| crystal | system | functional | remark | result |
|---|---|---|---|---|
| Cl diffusion along the coincidence interface of Cu(111) with two sheets of 2H-MoS2 | matched at 19:12 surface cells, rotated by 6.6°, MoS2 strained by -0.2% and -0.2% | r2SCAN+rVV10 | the same calculation in r2SCAN missed its lab check; an idealized interface | energy of substitutional Cl relative to the lowest-energy Cl configuration there 0.12 eV; energy of the Cl_Cu–V_Cu pair relative to the most stable Cl state there 0.00 eV |
| Cl diffusion along the coincidence interface of Rh(111) with two sheets of graphene | matched at 13:16 surface cells, rotated by 13.9°, graphene strained by -1.6% and -1.6% | r2SCAN+rVV10 | the same calculation in r2SCAN missed its lab check; an idealized interface | energy of substitutional Cl relative to the lowest-energy Cl configuration there 0.00 eV; energy of the Cl_Rh–V_Rh pair relative to the most stable Cl state there 0.52 eV; relative stability of the Cl interstitial/interstitialcy (energy above the lowest-energy Cl state there) 0.00 eV |